Calculated properties

reaction MoCp(CO)2(NO)* + O* → MoCp(CO)(NO)* + CO2* on Mo(110) precovered with 4.6 O per nm², 1.75 nm² cell by optB88-vdW//rev-vdW-DF2 (remark: the same calculation in rev-vdW-DF2 missed its lab check on clean surfaces' barriers; the barrier may be too high, as the path starts above the reactants' lowest state) => reaction barrier referenced to the separately adsorbed reactants 3.10 eV
step in which adsorbed Rh(CH₂CHCH₂)₃ and adsorbed H react to give adsorbed Rh(CH₂CHCH₂)₂ and adsorbed CH₃CHCH₂ on Rh(111) by RPBE//rev-vdW-DF2 (remark: the barrier may be far too high, as the path may not begin at the reactant's lowest pose; only an estimate, as no saddle converged) => reaction barrier referenced to the separately adsorbed reactants 0.06 eV
reaction Ir(cod)(Cp)* + O* → Ir(Cp)* + cyclo[CH(O)CH2CH2CHCHCH2CH2CH]* on Ir(211), cod: 1,5-cyclooctadiene by optB88-vdW//rev-vdW-DF2 (remark: the same calculation in rev-vdW-DF2 missed its lab check; an adsorbate's ring lies on the surface, and has nearly left its metal; the saddle is only one stage's, and another may be higher; the barrier may be far too high, as the path may not begin at the reactant's lowest pose; DFT didn't follow the whole path) => reaction barrier referenced to the separately adsorbed reactants 3.42 eV